DFT results

Q: What does DFT (r2SCAN) give for an O atom (bonded to 2 In and 1 Ga; 2.63 Å from the defect) at interstitial H (charge -1; as H on metal; nearest metals Ga at 1.8 Å, In at 1.8 Å, In at 2.9 Å, Ga at 3.0 Å and Ga at 3.3 Å) in amorphous In-Ga mixed oxide with a molar In-to-Ga ratio of 2:1 (remark: such values missed their lab check; a learned potential made the glass; usually not the lowest form at this charge; the sign means little, as η is near 1)?
A: The ¹⁷O NMR quadrupolar coupling parameter C_Q is -3.96 MHz and the quadrupolar asymmetry parameter ηQ is 0.95.

Q: What does r²SCAN-D4//ωB97X-D3(BJ) give for the gas-phase dissociation Me2C=CH2 → CH3CCH2 + CH3 (parent molecule: isobutene) (remark: not checked against measurements)?
A: The BDE at 0 K is 3.82 eV.

Q: What does HSE06 (partly with r²SCAN force constants) + T-matrix and Boltzmann transport give for substitutional ruthenium (Ru_Si) in diamond cubic Si (charge q = 0, n_def = 1×10²⁰ cm⁻³) (remark: the same calculation in r2SCAN missed its lab check; from a small supercell, whose images affect the defect strongly)?
A: The avg. phonon-defect relaxation rate 1/τ_def (f = 1 THz) is 0.24 ns⁻¹, the avg. phonon-defect relaxation rate 1/τ_def (f = 1.5 THz) is 1.7 ns⁻¹, the avg. phonon-defect relaxation rate 1/τ_def (f = 2 THz) is 11 ns⁻¹, the avg. phonon-defect relaxation rate 1/τ_def (f = 3 THz) is 250 ns⁻¹, the avg. phonon-defect relaxation rate 1/τ_def (f = 4 THz) is 95 ns⁻¹ and the avg. phonon-defect relaxation rate 1/τ_def (f = 6 THz) is 89 ns⁻¹.

Task: estimate the DFT (LDA) result for monoclinic (P21/c) Hf0.75Zr0.25O2 with uncompensated vacancies on 6.25% of the O sites (stress-free, one quasi-random Hf24Zr8O60 cell) (remark: not checked against measurements).
Answer: mean strain-clamped static permittivity, electronic plus ionic 19.0, average high-frequency dielectric constant ε∞ 6.17, lowest eigenvalue of the clamped static dielectric tensor 15.7, intermediate principal static dielectric constant (strain-clamped) 19.4 and highest principal component of the static clamped-strain permittivity 22.0

Q: What does DLPNO-CCSD(T)/CBS//B3LYP-D4 plus ωB97M-V/SMD solvation give for H3O⁺-promoted acid hydrolysis of the Si-Cl bond of the halogen-etched Si model cluster SiH2(SiH3)-Cl in water (3 added explicit waters, c(etchant) = 1 mol/L, along the associative path) (remark: this method missed its lab check; probably too high, as the hydronium must stay beside the bond)?
A: The effective activation Gibbs energy at 25 °C (maximum rise above the lowest preceding minimum, reactants included) is 77.9 kJ/mol and the base-10 logarithm of the per-bond Eyring rate in s⁻¹ at 25 °C and an etchant concentration of 1 mol L⁻¹ is -0.9.

Task: estimate the r²SCAN+rVV10 result for one Pd atom on free-standing monolayer InSe with one Se vacancy in the upper face (remark: not checked against measurements; a trap on the path costs more to leave; from below, a trap on the path costs more to leave).
Answer: Ea for penetration of the sheet from above, from the landing site 1.54 eV and permeation barrier through the sheet from the lower side, relative to the adsorption site where the atom lands 0.13 eV

Task: estimate the r²SCAN on HSE06 geometries result for copper substituting for titanium (Cu_Ti) in rutile TiO2 (charge +2, spin 5/2, about C1 symmetry, nucleus: O with 3 Ti at 1.92 to 2.09 Å, 3.49 Å from the atom with the most spin, mean of 2 alike) (remark: a lower, rearranged state exists).
Answer: ¹⁷O quadrupolar coupling constant CQ -1.59 MHz and integrated spin magnetization in the atom's Voronoi volume 0.082 electrons

Task: estimate the optB88-vdW//rev-vdW-DF2 result for the reaction AlF* → Al* + F* on Al/Ni-terminated NiAl(110) (remark: this method puts whole depositions too far uphill).
Answer: ΔE of reaction with adsorbates at infinite separation 1.24 eV